{"formula": "CaInBi", "sg": "#63", "xc": "r²SCAN+rVV10", "modulus of elasticity in shear [GPa]": 23.4, "Young's modulus [GPa]": 58.7, "Poisson's ratio (μ)": 0.25, "theoretical density [g cm⁻³]": 6.27, "bulk modulus (K) [GPa]": 39.5, "universal anisotropy index A^U": 0.20}